{"compound": "Zr2TiRh", "space_group": "P4/mmm, No. 123", "method": "GAM", "remark": "without LO-TO splitting", "ω_max(Γ) [cm⁻¹]": 244}
{"compound": "ordered Ca3Mg0.5Cd1.5Al", "space_group": "I4mm, No. 107", "method": "r²SCAN", "remark": "without LO-TO splitting", "ω_max(Γ) [cm⁻¹]": 220}
{"compound": "Nb3W", "space_group": "Pm-3n, No. 223", "system": "+2.25% shear strain between [001] and [110]", "method": "PET-OMat-S (machine-learned potential)", "remark": "without LO-TO splitting", "ω_max(Γ) [cm⁻¹]": 297}
{"compound": "Al2At3", "space_group": "I41/amd", "system": "on the lattice of Tl2At3", "method": "PET-MAD-S 1.6 (machine-learned potential)", "remark": "without LO-TO splitting", "ω_max(Γ) [cm⁻¹]": 134}
{"compound": "Mg3Cu2Ag3", "space_group": "P-62m, No. 189", "method": "GGA-PBEsol", "remark": "without LO-TO splitting", "ω_max(Γ) [cm⁻¹]": 279}
{"compound": "La2O2Te", "space_group": "I4/mmm", "method": "GGA-PBEsol", "remark": "without LO-TO splitting", "ω_max(Γ) [cm⁻¹]": 419}
{"compound": "La2Ag3AuSi4", "space_group": "C222, No. 21", "system": "at 4.5 GPa", "method": "PET-MAD-S 1.6 (machine-learned potential)", "remark": "without LO-TO splitting", "ω_max(Γ) [cm⁻¹]": 448}
{"compound": "KScIn2Br6", "space_group": "R3, No. 146", "method": "GGA-PBEsol", "remark": "without LO-TO splitting", "ω_max(Γ) [cm⁻¹]": 226}
{"compound": "MgHg6Se5Te2", "space_group": "R3m, No. 160", "system": "-2.4% biaxial strain in the (0001) plane, other dimensions held", "method": "r²SCAN", "remark": "without LO-TO splitting", "ω_max(Γ) [cm⁻¹]": 326}
{"compound": "ordered Cd0.4Zn0.6S0.4Te0.6", "space_group": "R3m, No. 160", "method": "r²SCAN", "remark": "without LO-TO splitting", "ω_max(Γ) [cm⁻¹]": 313}
{"compound": "Nb3Pd", "space_group": "Pm-3n, No. 223", "method": "r²SCAN", "remark": "without LO-TO splitting", "ω_max(Γ) [cm⁻¹]": 246}
{"compound": "HfSn4Se9Te", "space_group": "P3m1, No. 156", "system": "on the lattice of HfPt4Se9Te", "method": "rVV10", "remark": "without LO-TO splitting", "ω_max(Γ) [cm⁻¹]": 245}
{"compound": "C6Br4O6Ru2", "space_group": "C2/m", "system": "at 0.5 GPa", "method": "HSE06+D3(BJ)", "remark": "without LO-TO splitting", "ω_max(Γ) [cm⁻¹]": 2241}
{"compound": "PbFCl-type GdOCl", "method": "HSE06", "remark": "without LO-TO splitting", "ω_max(Γ) [cm⁻¹]": 574}
{"compound": "Ti3S2Te4", "space_group": "P3m1, No. 156", "method": "rVV10", "remark": "without LO-TO splitting", "ω_max(Γ) [cm⁻¹]": 314}
{"compound": "NbSi4GeC4", "space_group": "Cm, No. 8", "method": "GGA-PBEsol", "remark": "without LO-TO splitting", "ω_max(Γ) [cm⁻¹]": 818}